{"formula": "NbWS4", "sg": "#187", "xc": "rev-vdW-DF2", "theoretical density [g cm⁻³]": 6.035, "average distance from each atom to its closest neighbor [Å]": 2.445, "cell parameter a [Å]": 3.244, "lattice constant c [Å]": 12.23, "S-site bond length averaged over the 3 nearest neighbours [Å]": 2.445}
{"formula": "AlN", "sg": "P63/mmc", "xc": "GGA-PBEsol", "theoretical density [g cm⁻³]": 4.026, "average distance from each atom to its closest neighbor [Å]": 2.038, "cell parameter a [Å]": 2.836, "lattice constant c [Å]": 4.856, "minimum distance from Al to any other atom [Å]": 2.038, "lab value": "AlN (P63mc): density = 3.255 g/cm³"}
{"formula": "NbMo3SSe7", "sg": "#156", "xc": "PBE+D3(BJ)", "theoretical density [g cm⁻³]": 6.799, "average distance from each atom to its closest neighbor [Å]": 2.522, "cell parameter a [Å]": 3.294, "lattice constant c [Å]": 25.11, "Nb-site bond length averaged over the 6 nearest neighbours [Å]": 2.568}
{"formula": "ordered AlSe0.5S0.5", "sg": "#156", "xc": "PBE+D3(BJ)", "theoretical density [g cm⁻³]": 2.985, "average distance from each atom to its closest neighbor [Å]": 2.384, "cell parameter a [Å]": 3.638, "lattice constant c [Å]": 32.02}
{"formula": "chalcopyrite CuGaTe2", "xc": "GGA-PBEsol", "theoretical density [g cm⁻³]": 6.017, "average distance from each atom to its closest neighbor [Å]": 2.567, "cell parameter a [Å]": 5.988, "lattice constant c [Å]": 11.96, "Te-site bond length averaged over the 4 nearest neighbours [Å]": 2.593, "lab value": "density = 5.99 g/cm³ (chalcopyrite), a = 6.013, c = 11.93 Å (chalcopyrite, 298 K)"}
{"formula": "β-GaS", "sg": "#194", "xc": "PBE+D3(BJ)", "theoretical density [g cm⁻³]": 3.936, "average distance from each atom to its closest neighbor [Å]": 2.340, "cell parameter a [Å]": 3.587, "lattice constant c [Å]": 15.42, "S-site bond length averaged over the 3 nearest neighbours [Å]": 2.340, "lab value": "density = 3.75 g/cm³ (hexagonal), a = 3.587, c = 15.492 Å (hexagonal)"}
{"formula": "LiMn2S4", "sg": "Fd-3m", "xc": "GGA-PBE", "theoretical density [g cm⁻³]": 3.414, "average distance from each atom to its closest neighbor [Å]": 2.342, "cell parameter a [Å]": 9.842, "S-site bond length averaged over the 4 nearest neighbours [Å]": 2.345}
{"formula": "TaCoAl2", "sg": "I-4m2", "xc": "GGA-PBEsol", "theoretical density [g cm⁻³]": 8.656, "average distance from each atom to its closest neighbor [Å]": 2.692, "cell parameter a [Å]": 3.807, "lattice constant c [Å]": 7.778, "Co-site bond length averaged over the 12 nearest neighbours [Å]": 2.711}
{"formula": "Mo6Cr7", "sg": "#166", "xc": "GGA-PBE", "theoretical density [g cm⁻³]": 8.781, "average distance from each atom to its closest neighbor [Å]": 2.512, "cell parameter a [Å]": 4.828, "lattice constant c [Å]": 26.41, "average first-shell bond length around the Mo site [Å]": 2.857}
{"formula": "Li2PtP2O7", "sg": "#74", "xc": "GGA-PBE", "theoretical density [g cm⁻³]": 4.033, "average distance from each atom to its closest neighbor [Å]": 1.658, "cell parameter a [Å]": 6.503, "lattice constant b [Å]": 13.21, "lattice constant c [Å]": 7.340, "Pt-site bond length averaged over the 4 nearest neighbours [Å]": 2.054}
{"formula": "Sn2W2Se5Te3", "sg": "P3m1", "xc": "rev-vdW-DF2", "theoretical density [g cm⁻³]": 7.630, "average distance from each atom to its closest neighbor [Å]": 2.731, "cell parameter a [Å]": 3.570, "lattice constant c [Å]": 27.27, "Sn-site bond length averaged over the 6 nearest neighbours [Å]": 2.870}
{"formula": "Si2C", "sg": "#227", "xc": "GGA-PBEsol", "theoretical density [g cm⁻³]": 3.447, "average distance from each atom to its closest neighbor [Å]": 2.036, "cell parameter a [Å]": 8.070, "Si-site bond length averaged over the 3 nearest neighbours [Å]": 2.036}